First-principles data

Compound; Space group; Functional; EFG Vzz (Sn) [×10²¹ V/m²]; Asymmetry parameter of the electric field gradient at Sn; EFG Vzz (Ge) [×10²¹ V/m²]; Asymmetry parameter of the electric field gradient at Ge; Ge quadrupolar coupling constant CQ (absolute value) [MHz]; Highest Ge NQR frequency [MHz]
Na2SnGeBr6; R3; r2SCAN+rVV10; -7.07; 0.00; -3.84; 0.00; 18.2; 3.03